DFT results

[DFT (PBEsol)] CuAl2 in I4/mcm, randomly placed Al vacancies, 2.9 per 100 lattice sites, or 4% of the Al sites: rms displacement u_rms of atoms from their lattice sites = 0.05 Å, largest principal strain against the perfect crystal at equal volume (in any cell, uncertain by up to 2 points) = 1.2 %
[DFT (PBEsol)] WSi₂ in #139, site-exchange disorder, long-range order parameter 0.76, where 1 is ordered and 0 random: rms displacement u_rms of atoms from their lattice sites = 0.26 Å, largest principal strain against the perfect crystal at equal volume (in any cell, uncertain by up to 2 points) = 2.2 %
[DFT (PBEsol)] TaN in #225, randomly distributed Si_Ta substitutional defects, 5.8 per 100 lattice sites, or 12% of the Ta sites (remark: the perfect host distorts too; part may come from the host's own distortion; many defects may have changed form on relaxing): rms displacement u_rms of atoms from their lattice sites = 0.25 Å, largest principal strain against the perfect crystal at equal volume (in any cell, uncertain by up to 2 points) = 1.1 %
[DFT (PBEsol)] OsAl in #221, randomly distributed Os_Al substitutional defects, 6.1 per 100 lattice sites, or 12% of the Al sites: rms displacement u_rms of atoms from their lattice sites = 0.08 Å, largest principal strain against the perfect crystal at equal volume (in any cell, uncertain by up to 2 points) = 0.6 %
[DFT (PBEsol)] Al2Ti in Cmmm, randomly placed Ti atoms on Al sites, 6.2 per 100 lattice sites, or 9% of the Al sites: rms displacement u_rms of atoms from their lattice sites = 0.04 Å, largest principal strain against the perfect crystal at equal volume (in any cell, uncertain by up to 2 points) = 0.8 %
[DFT (PBEsol)] Ru in #194, B atoms randomly occupying interstitial sites, 3.1 per 100 lattice sites: rms displacement u_rms of atoms from their lattice sites = 0.06 Å, largest principal strain against the perfect crystal at equal volume (in any cell, uncertain by up to 2 points) = 0.1 %, mean number of ruthenium neighbours around an interstitial = 6
[DFT (PBEsol)] TiSi₂ in #70, site-exchange disorder, long-range order parameter 0.74, where 1 is ordered and 0 random: rms displacement u_rms of atoms from their lattice sites = 0.29 Å, largest principal strain against the perfect crystal at equal volume (in any cell, uncertain by up to 2 points) = 3.0 %
[DFT (PBEsol)] Al₃Sc in #221, H atoms randomly occupying interstitial sites, 12.0 per 100 lattice sites, begun on the site that a learned potential chose (remark: the interstitials may not be on their most stable site): rms displacement u_rms of atoms from their lattice sites = 0.09 Å, largest principal strain against the perfect crystal at equal volume (in any cell, uncertain by up to 2 points) = 0.4 %, mean number of aluminum neighbours around an interstitial = 3, mean number of scandium neighbours around an interstitial = 1
[DFT (PBEsol)] Cr₃Si in #223, site-exchange disorder, long-range order parameter 0.75, where 1 is ordered and 0 random: rms displacement u_rms of atoms from their lattice sites = 0.03 Å, largest principal strain against the perfect crystal at equal volume (in any cell, uncertain by up to 2 points) = 0.1 %
[DFT (PBEsol)] NiSi₂ in #225, site-exchange disorder, long-range order parameter 0.89, where 1 is ordered and 0 random: rms displacement u_rms of atoms from their lattice sites = 0.12 Å, largest principal strain against the perfect crystal at equal volume (in any cell, uncertain by up to 2 points) = 0.6 %
[DFT (PBEsol)] Al₃Zr in #139, Zr lattice sites left vacant at random, D023 structure, 5.8 per 100 lattice sites, or 23% of the Zr sites: rms displacement u_rms of atoms from their lattice sites = 0.09 Å, largest principal strain against the perfect crystal at equal volume (in any cell, uncertain by up to 2 points) = 0.8 %
[DFT (PBEsol)] NiSi in Pnma, randomly placed Ni atoms on Si sites, 3.1 per 100 lattice sites, or 6% of the Si sites (remark: a cell changed shape, which a film might not allow): rms displacement u_rms of atoms from their lattice sites = 0.13 Å, largest principal strain against the perfect crystal at equal volume (in any cell, uncertain by up to 2 points) = 6.2 %